Calculated properties

Within r²SCAN, a Ga atom (bonded to 5 O; 3.53 Å from the defect) at an O vacancy holding one H (charge +1; as H on metal; the missing O was bonded to 2 In, 1 Ga and 1 Zn; nearest metals Ga at 2.0 Å, In at 2.3 Å, Zn at 2.3 Å, In at 2.4 Å and Zn at 3.3 Å) in amorphous-phase InGaZnO4 (remark: such values missed their lab check; a learned potential made the glass) is found to have a NQCC C_Q for Ga-71 of -19.3 MHz and an EFG asymmetry parameter η of 0.31.
Within HISS, chlorine substituting for oxygen in amorphous Ga2O3 (at an O site originally bonded to Ga at 1.86 Å, Ga at 1.94 Å, Ga at 2.05 Å, Ga at 2.08 Å) (remark: a learned potential made the glass; not checked against measurements; one site in one model; includes a lasting rearrangement of the glass; a lower form of another sort isn't counted) is found to have a ΔE for filling V_O with ½Cl2 (q = 0 → +1, EF = E_CBM, negative if favorable) of -0.34 eV and a ΔE for filling V_O with ½Cl2 (q = +2 → +1, EF = E_CBM, negative if favorable) of -1.96 eV.
Within rev-vdW-DF2, a cyclopentadienyl (Cp) adlayer on Ni/Si-terminated NiSi(111) (1.16 nm² cell) (remark: the surface itself rearranges) is found to have a φ (coverage 3.5 nm⁻²) of 3.84 eV, a mean net charge per adsorbate from Bader analysis, coverage 3.5 per nm² of -1.50 e, a φ (coverage 4.3 nm⁻²) of 3.98 eV and a mean net charge per adsorbate from Bader analysis, coverage 4.3 per nm² of -1.10 e.
Within transition-state theory on RPBE//r2SCAN+rVV10, the reaction OMe* + H* → MeOH (ligand's removal by adsorbed hydrogen; following MeOH → OMe* + H*) on uncovered Mo(110) surface (1.12 nm² cell) (remark: not checked against measurements; the products lie above the transition state) is found to have a log10(k/s⁻¹) at 100 °C of -8.9, a log10(k/s⁻¹) at 200 °C of -4.1, a log10(k/s⁻¹) at 300 °C of -1.0 and a log10(k/s⁻¹) at 400 °C of 1.2.
a single W adatom on one layer of pseudomorphic Ag on Pt(111) was studied in transition-state theory on RPBE with PBEsol's prefactor (remark: not checked against measurements; the added element's arrangement is assumed; only a scale, as the barrier is under 3 kT), where its site-to-site jump frequency per path along the easiest direction at 25 °C equals 3.2e+11 s⁻¹, its site-to-site jump frequency per path along the easiest direction at 100 °C equals 4.1e+11 s⁻¹, its site-to-site jump frequency per path along the easiest direction at 250 °C equals 5.7e+11 s⁻¹ and its site-to-site jump frequency per path along the easiest direction at 400 °C equals 6.7e+11 s⁻¹.
TiO2 (rutile phase, 8-f.u. supercell, 1 Ti replaced with Ge) ((110) film clamped to the lattice of IrO2, space group Cm) was studied in LDA (remark: not checked against measurements; for one orientation of the dopants), where its strain energy relative to the unstrained cell equals 172.5 meV per formula unit, its avg. in-plane stress (tensile +, compressive −) equals 10.4 GPa, its in-plane strain imposed via the basal lattice parameter (positive = tensile) equals -2.05 % and its in-plane film strain due to the mismatch in c (positive if tensile) equals 7.67 %.
the gas-phase dissociation Sn(O)Me → SnO + CH3 was studied in B2GP-PLYP-D3(BJ)//ωB97X-D3(BJ) (remark: not checked against measurements), where its BDE(0 K) equals 0.19 eV.
Within PBEsol on r2SCAN geometries, Mo on Ru's site in amorphous Ru46W28N26 (mean over sites) (remark: not checked against measurements; a learned potential made the glass; only 2 sites gave a value) is found to have an E_sub (vs. bulk Mo and bulk Ru) of -0.58 eV.
A Ga atom (neighbours O at 1.93, 1.96, 1.98 and 2.04 Å; nearest metal Ga at 2.81 Å; 1.82 Å from the defect) with the most spin in its sphere at an O vacancy (charge +1; the missing O was bonded to 1 In, 2 Ga and 1 Zn; nearest metals Ga at 1.8 Å, In at 2.3 Å, Zn at 2.7 Å, Ga at 2.8 Å and Zn at 3.2 Å) in a-In–Ga–Zn–O with cation ratio In:Ga:Zn = 1:4:1 was studied in LAK on r2SCAN geometries (remark: not checked against measurements; a learned potential made the glass; the isotropic part lacks core polarization; this form is never the stable one in HSE06), where its Fermi contact term of the ⁶⁹Ga nucleus equals 1852 MHz, its principal value of A(⁶⁹Ga) with the smallest magnitude equals 1789 MHz, its principal ⁶⁹Ga HFCC (middle in magnitude) equals 1790 MHz and its ⁶⁹Ga hyperfine principal value (largest in magnitude) equals 1978 MHz.
the Cl⁻ + ZrBr⁺ ion-pair channel of gas-phase ZrClBr under electron impact was studied in r2SCAN-D4//ωB97X-D3(BJ) (remark: not checked against measurements), where its thermochemical threshold at 0 K equals 8.32 eV.
A Ga atom (bonded to 4 O; 3.41 Å from the defect) at interstitial H (charge -1; as a hydroxyl; nearest metals Ga at 2.5 Å, Zn at 2.7 Å, In at 2.8 Å, Ga at 3.4 Å and Zn at 3.6 Å) in a-In–Ga–Zn–O with cation ratio In:Ga:Zn = 1:1:4 was studied in HSE06 on r2SCAN geometries (remark: such values missed their lab check; a learned potential made the glass; metals trap two of the electrons, and in HSE06 such forms are almost never as stable as charge +1; includes a lasting rearrangement of the glass), where its NQCC C_Q for Ga-71 equals 16.8 MHz.
Within RPBE//r2SCAN+rVV10, the removal of one surface atom as AlBr3(g) on Al(111) slab, initially bare, with Br surface coverage of 10.9 atoms per square nanometre (0.83 nm² cell) (remark: not checked against measurements; a rebuilt layer, which a real surface needn't reach; an upper bound) is found to have an E_removal (easiest site found, any ligands from the surface) of -0.60 eV.
AlH(CH3)F(ads) on RhAl(110) with Al/Rh termination was studied in detailed balance with unit sticking on rev-vdW-DF2 (remark: this method missed its lab check on binding energies), where its log10 k_des (s⁻¹) at 200 °C equals -10.7, its log10 k_des (s⁻¹) at 300 °C equals -5.8 and its log10 k_des (s⁻¹) at 400 °C equals -2.4.
aqueous [TiOF(OH)3]²⁻ (distorted square pyramidal, singlet) was studied in ωB97M-V/SMD//B3LYP-D4 with no outer waters, where its IAO partial charge of Ti equals 1.42 e, its IAO partial charge on coordinated F equals -0.67 e, its average intrinsic atomic orbital (IAO) charge per OH ligand equals -0.61 e, its partial charge of the oxo oxygen in the intrinsic atomic orbital basis equals -0.91 e and its max q_IAO(H) equals 0.371 e.
Within r²SCAN, an In atom (bonded to 6 O; to 5 O without the defect; 2.70 Å from the defect) at interstitial H (charge +1; as a hydroxyl; nearest metals Ga at 2.4 Å, Zn at 2.6 Å, In at 2.7 Å, Ga at 2.8 Å and In at 2.9 Å) in a-In–Ga–Zn–O with cation ratio In:Ga:Zn = 2:2:1 (remark: not checked against measurements; a learned potential made the glass; without the cell's charged background, about 0.2 eV higher per unit of positive charge; with the core hole its sign may differ) is found to have an initial-state In 1s binding energy relative to the average for indium in the defect-free film of 0.09 eV and an initial-state In 1s core-level binding energy shift relative to the same atom in the defect-free structure of 0.31 eV.
Within r²SCAN, polar orthorhombic ZrO2 (space group Pca2₁) (stress-free, single domain, axis 1 the long one and 3 along the polarization as counted from fluorite) (remark: not checked against measurements) is found to have an e33 of -1.48 C m⁻², an e31 of -1.94 C m⁻², an e32 of -1.91 C m⁻², an e15 of -0.31 C m⁻² and an e24 of 0.74 C m⁻².
Within scalar-relativistic Hartree-Fock, an isolated pair of neutral Ne and Ta atoms (lowest electronic state found, relative to the separate atoms) (remark: not checked against measurements; lacks spin-orbit coupling, which matters here) is found to have an interaction energy at a separation of 2.4 Å of 0.564 eV, an interaction energy at a separation of 2.6 Å of 0.382 eV, an interaction energy at a separation of 2.8 Å of 0.260 eV and an interaction energy at a separation of 3 Å of 0.176 eV.
Within r²SCAN, Cl-for-Sc substitution at the Σ3 (112)[1-10] STGB of L1_2 Al3Sc (substituting for Sc 0.3 Å from the boundary plane, one solute atom per 1.64 nm²) (remark: not checked against measurements; the solute relaxes over 1 Å off that site) is found to have a solute binding energy relative to a substitutional site in bulk Al3Sc, negative if bound of -1.72 eV.
The band of the antisymmetric Ge-H stretch of GeH3 bonded to Si (one mode per cell) at the reacting site before the step GeH3* → GeH* + H2(g) (at two bonded surface atoms (Si-GeH3 and Si-H)) on otherwise H-covered Si(110) (1.3 nm² cell) was studied in r2SCAN+rVV10, where its wave number (harmonic) equals 2126 cm-1, its anharmonic wavenumber ν̃_anh (Morse approximation) equals 2048 cm-1 and its harmonic frequency with H replaced by D equals 1516 cm-1.
TiCpCl3 adsorbed on Si-terminated C54-TiSi2(111) precovered with 7.3 CH3 per nm² (1.36 nm² cell) was studied in rev-vdW-DF2 (remark: this method missed its lab check on clean surfaces; the surface itself rearranges; the layer rearranges into a lower form than its reference; may include a further rebuilding of the surface), where its surface binding energy of the adsorbate, Eb (negative if bound) equals -0.62 eV and its weakening of adsorption relative to the clean surface (positive if weaker) equals -0.03 eV.
The reaction [C5H7O2]* + RuCpEt(CO)2 → [C5H7O2]Ru(C5H5)Et(CO)* + CO (RuCpEt(CO)2 = dicarbonyl(cyclopentadienyl)(ethyl)ruthenium) at a full inhibitor layer of acetylacetone (enol) (bound by Hacac + NH2* → C5H7O2* + NH3; 3.4 per nm²) on amorphous Si3N4, surface groups: 4.3 NH2/nm² + 4.3 NH/nm² (1.16 nm² cell, gas at 10 Pa) was studied in transition-state theory on optB88-vdW//r2SCAN+rVV10 (remark: not checked against measurements; an unconfirmed saddle; its edge-sharing tetrahedra may be unusually reactive; one patch of a glass that a learned potential made; the slab has a lower form; with estimated vibrations), where its Arrhenius activation energy of the reaction from the adsorbed state at 250 °C equals 2.11 eV, its decadic logarithm of the rate coefficient in s⁻¹ for reaction out of the adsorbed state at 250 °C equals -8.9, its log10 of the reverse rate constant in s⁻¹ at 250 °C equals 10.0 and its log10 of the reaction probability per surface collision at 250 °C equals -20.0.
the hydroxylated anatase TiO2(001) surface bearing 4.7 terminal OH/nm², after 3.1 OH/nm² were substituted by Br (1.28 nm² cell) was studied in r2SCAN+rVV10, where its shift of the vacuum level from the unmodified surface, relative to the potential deep in the slab equals 0.58 eV.
The reaction AsH3(g) → AsH2* + H* (dissociative adsorption; AsH2 goes to the Ga atom and H to the P atom) at two bonded surface atoms (bare Ga and bare P) on clean In0.5Ga0.5P (110) (1.36 nm² cell) was studied in r2SCAN+rVV10 (remark: one random arrangement of the alloy), where its length of the newly formed As-Ga bond in the product equals 2.44 Å and its length of the newly formed H-P bond in the product equals 1.42 Å.
Within r2SCAN+rVV10, a 5-layer stack of GaS in AbbA BccB AbbA BccB AbbA stacking (sites lettered from the bottom, anions in capitals) (remark: not checked against measurements) is found to have an Eb per interface of 15.60 meV/Å^2, a potential step ΔV (upper minus lower vacuum) of 0.0 mV and an out-of-plane dipole moment per unit area P_2D (positive upward) of 0.000 pC/m.